Computed values

rev-vdW-DF2 run on reaction HI* → H* + I* on Ru(0001) precovered with 1.3 hfac per nm², 1.59 nm² cell, hfac: hexafluoroacetylacetonate (remark: the saddle is mainly another motion than the bond's breaking) finished: I-H distance in the transition state (breaking bond) = 1.71 Å, magnitude of the transition state's imaginary frequency (rigid slab) = 444 cm-1, net Bader charge on the adsorbate in the transition state = 0.22 e, zero-point correction to the forward barrier = -0.03 eV
rev-vdW-DF2 run on dissociation of adsorbed HI into adsorbed H and I on Ir(111) with 2.9 preadsorbed PF₃ per nm², 1.03 nm² cell (remark: the saddle is mainly another motion than the bond's breaking) finished: I-H distance in the transition state (breaking bond) = 1.68 Å, magnitude of the transition state's imaginary frequency (rigid slab) = 285 cm-1, net Bader charge on the adsorbate in the transition state = 0.26 e, zero-point correction to the forward barrier = -0.03 eV
rev-vdW-DF2 run on the reaction HI* → H* + I* on Al-terminated Al3Ta(110) precovered with 6.5 I per nm², 1.4 nm² cell (remark: the layer has a lower arrangement that the search missed) finished: I-H distance in the transition state (breaking bond) = 1.86 Å, magnitude of the transition state's imaginary frequency (rigid slab) = 388 cm-1, net Bader charge on the adsorbate in the transition state = -0.34 e, zero-point correction to the forward barrier = -0.09 eV